Simulation summary

Q: What does PW91 give for Fe2RuPd2Ni3 (space group Pmm2)?
A: The magnetic moment per atom is 1.22 μ_B/atom.

Task: estimate the DFT (LDA) result for Ba2InReO6 (space group Fm-3m).
Answer: near-Fermi-level density of states (DOS, window half-width ≈ 0.2 eV) 0.431 states/eV per atom, spin polarisation of the electronic states near the Fermi level 89.12 % and maximum local spin moment 1.415 μB

Task: estimate the SevenNet-0 (machine-learned potential) result for In5P3As2 (space group I-4m2).
Answer: formation energy -0.22 eV/atom

Task: estimate the MACE-MPA-0 (machine-learned potential) result for MgCdSn2O6 (space group R3) (-1% biaxial strain in the (0001) plane).
Answer: ΔE vs. the undeformed cell 2.590 meV per atom and average in-plane normal stress (+ tensile, − compressive) -3.293 GPa